Calculated properties

r2SCAN run on Y₆Al₂CO [#225] finished: main component V_zz of the EFG tensor at Y = -13.0 ×10²¹ V/m², η_Q(Y) = 0.00, main component V_zz of the EFG tensor at Al = 0.00 ×10²¹ V/m², main component V_zz of the EFG tensor at C = 0.00 ×10²¹ V/m², main component V_zz of the EFG tensor at O = 0.00 ×10²¹ V/m²
r2SCAN+rVV10 run on zero-dimensional perovskite Cs₄SnBr₆ finished: main component V_zz of the EFG tensor at Sn = -0.46 ×10²¹ V/m², η_Q(Sn) = 0.00, main component V_zz of the EFG tensor at Br = 11.8 ×10²¹ V/m², η_Q(Br) = 0.19, abs(C_Q) for Br = 87.9 MHz, highest-frequency Br NQR line = 44.2 MHz
r2SCAN run on In₆WO₁₂ [#148] finished: main component V_zz of the EFG tensor at In = -14.3 ×10²¹ V/m², η_Q(In) = 0.61, abs(C_Q) for In = 268 MHz, highest-frequency In NQR line = 43.2 MHz, main component V_zz of the EFG tensor at W = 8.71 ×10²¹ V/m², η_Q(W) = 0.00
r2SCAN run on Hf₂IrAl₃ [#194] finished: main component V_zz of the EFG tensor at Al = -1.27 ×10²¹ V/m², η_Q(Al) = 0.19, abs(C_Q) for Al = 4.52 MHz, highest-frequency Al NQR line = 1.35 MHz
r2SCAN run on BaLaPd10 [Pmmm] finished: main component V_zz of the EFG tensor at Ba = 6.95 ×10²¹ V/m², η_Q(Ba) = 0.18, abs(C_Q) for Ba = 39.7 MHz, highest-frequency Ba NQR line = 19.9 MHz, main component V_zz of the EFG tensor at La = 10.2 ×10²¹ V/m², η_Q(La) = 0.02
r2SCAN run on BaZn₂Sn₂ [#129] finished: main component V_zz of the EFG tensor at Ba = 3.59 ×10²¹ V/m², η_Q(Ba) = 0.00, abs(C_Q) for Ba = 20.5 MHz, highest-frequency Ba NQR line = 10.2 MHz
r2SCAN+rVV10 run on Cs2ZrBr4Cl2 [C2/m] finished: main component V_zz of the EFG tensor at Cs = -1.33 ×10²¹ V/m², η_Q(Cs) = 0.83, abs(C_Q) for Cs = 0.110 MHz, highest-frequency Cs NQR line = 0.022 MHz, main component V_zz of the EFG tensor at Zr = -4.27 ×10²¹ V/m², η_Q(Zr) = 0.02
r2SCAN run on BiPO₄ [#141] finished: main component V_zz of the EFG tensor at Bi = -16.6 ×10²¹ V/m², η_Q(Bi) = 0.00, abs(C_Q) for Bi = 169 MHz, highest-frequency Bi NQR line = 28.2 MHz, main component V_zz of the EFG tensor at P = -1.25 ×10²¹ V/m², η_Q(P) = 0.00
r2SCAN run on Y₂Co₂Ge₂C [#12] finished: main component V_zz of the EFG tensor at Ge = 10.2 ×10²¹ V/m², η_Q(Ge) = 0.07, abs(C_Q) for Ge = 48.3 MHz, highest-frequency Ge NQR line = 8.05 MHz, main component V_zz of the EFG tensor at C = -2.95 ×10²¹ V/m², η_Q(C) = 0.43
r2SCAN+rVV10 run on Ga₂AlSb₃ [#119] finished: main component V_zz of the EFG tensor at Ga = -0.27 ×10²¹ V/m², η_Q(Ga) = 0.98, abs(C_Q) for Ga = 1.10 MHz, highest-frequency Ga NQR line = 0.632 MHz, main component V_zz of the EFG tensor at Al = -0.018 ×10²¹ V/m², η_Q(Al) = 0.00
r2SCAN run on Ca3Pd2Au7 [R-3m] finished: main component V_zz of the EFG tensor at Pd = -5.55 ×10²¹ V/m², η_Q(Pd) = 0.00, abs(C_Q) for Pd = 88.6 MHz, highest-frequency Pd NQR line = 26.6 MHz
r2SCAN run on La₅Au₂Zn [#140] finished: main component V_zz of the EFG tensor at Zn = 2.95 ×10²¹ V/m², η_Q(Zn) = 0.00, abs(C_Q) for Zn = 8.69 MHz, highest-frequency Zn NQR line = 2.61 MHz
r2SCAN+rVV10 run on C12H11Br4NO2 [P21] finished: main component V_zz of the EFG tensor at N = -7.98 ×10²¹ V/m², η_Q(N) = 0.15, abs(C_Q) for N = 3.94 MHz, highest-frequency N NQR line = 3.10 MHz
r2SCAN+U run on LiMnF₄·H₂O [#62] finished: main component V_zz of the EFG tensor at Li = -0.087 ×10²¹ V/m², η_Q(Li) = 0.12, abs(C_Q) for Li = 0.084 MHz, highest-frequency Li NQR line = 0.042 MHz, main component V_zz of the EFG tensor at Mn = -3.38 ×10²¹ V/m², η_Q(Mn) = 0.21
r2SCAN run on Ti2MnNi2Al5 [P4/mbm] finished: main component V_zz of the EFG tensor at Ti = -4.27 ×10²¹ V/m², η_Q(Ti) = 0.52, abs(C_Q) for Ti = 25.5 MHz, highest-frequency Ti NQR line = 5.31 MHz, main component V_zz of the EFG tensor at Mn = 1.26 ×10²¹ V/m², η_Q(Mn) = 0.00
r2SCAN run on Ca₃LaAl₈ [#160] finished: main component V_zz of the EFG tensor at La = -0.94 ×10²¹ V/m², η_Q(La) = 0.00, abs(C_Q) for La = 4.70 MHz, highest-frequency La NQR line = 1.01 MHz